A Hf atom (bonded to 4 N, and to Cl of the surface) of intact adsorbed Hf(NMe2)4 on Cl/Si0.5Ge0.5(100)-(2×1) with two Cl per dimer, one on each atom (coverage 0.82 per nm²) was studied in r2SCAN ΔSCF on r2SCAN+rVV10 geometries (remark: its lab check passed, but had no case like this; one random arrangement of the alloy; its calibration, in a metal, may not carry over; at best metastable, as a reacted form is lower; less sure for a transition metal in a compound), where its core-level Hf 4f7/2 binding energy (from the vacuum level of the adsorbate-free surface, calibrated to one measured line) equals 21.10 eV.

A surface Hf atom (bonded to 4 O and 2 F, and to O of the adsorbate; 1.0 Å below the adsorbate-free surface's top heavy atom) beside intact adsorbed iPrOH on fluorinated m-HfO2(001) with 7.6 bridging F/nm² (coverage 0.95 per nm²) was studied in r2SCAN ΔSCF on r2SCAN+rVV10 geometries (remark: its lab check passed, but had no case like this; one of several forms of this termination; the surface is metastable, as it has a lower form; its calibration, in a metal, may not carry over; less sure for a transition metal in a compound), where its core-level Hf 4f7/2 binding energy (from the vacuum level of the adsorbate-free surface, calibrated to one measured line) equals 22.69 eV.

Within r2SCAN ΔSCF on r2SCAN+rVV10 geometries, a Hf atom (in C6H16HfN2; bonded to 2 N, and to 4 O of the surface) of the adsorbed product of the step O-H* + O-Hf(NEtMe)3* → (O)2Hf(NEtMe)2* + HNEtMe (earlier: Hf(NEtMe)4 binds at O-H and loses NEtMe as HNEtMe) on hydroxylated monoclinic ZrO2 (-111) facet with 4.5 μ-OH groups per nm² (coverage 0.75 per nm²) (remark: its lab check passed, but had no case like this; its calibration, in a metal, may not carry over; the product may have lower forms; less sure for a transition metal in a compound) is found to have a core-level Hf 4f7/2 binding energy (from the vacuum level of the adsorbate-free surface, calibrated to one measured line) of 19.92 eV.

A Hf atom (in C9H24HfN3; bonded to 3 N, and to 2 O of the surface) of reacted Hf(NEtMe)4 (split into C9H24HfN3 (on Mo and O) and C3H8N (on Mo)) on p(2×1)-O/Mo(110) (0.5 ML, threefold hollow) (coverage 0.55 per nm²) was studied in PBEsol ΔSCF on r2SCAN+rVV10 geometries (remark: its lab check passed, but had no case like this; its calibration, in a metal, may not carry over; other products may be lower; less sure for a transition metal in a compound), where its core-level Hf 4f7/2 binding energy (from the Fermi level, calibrated to one measured line) equals 15.30 eV.

A Hf atom (in a molecule with no bond to the surface; bonded to 4 N) of intact adsorbed Hf(NEtMe)4 on trimethylsilylated α-cristobalite SiO2(101) (2.4 OSiMe3/nm², 2.4 OH/nm²) (coverage 0.61 per nm²) was studied in HSE06 ΔSCF on r2SCAN+rVV10 geometries (remark: its lab check passed, but had no case like this; one of several forms of this termination; its calibration, in a metal, may not carry over; less sure for a transition metal in a compound), where its core-level Hf 4f7/2 binding energy (from the vacuum level of the adsorbate-free surface, calibrated to one measured line) equals 19.53 eV.

A Hf atom (in a molecule with no bond to the surface; bonded to 4 N) of intact adsorbed Hf(NMe2)4 on Si3N4(0001) (β phase, NH2: 6.0 nm⁻², NH: 6.0 nm⁻²) (coverage 0.67 per nm²) was studied in HSE06 ΔSCF on r2SCAN+rVV10 geometries (remark: its lab check passed, but had no case like this; its calibration, in a metal, may not carry over; less sure for a transition metal in a compound), where its core-level Hf 4f7/2 binding energy (from the vacuum level of the adsorbate-free surface, calibrated to one measured line) equals 19.60 eV.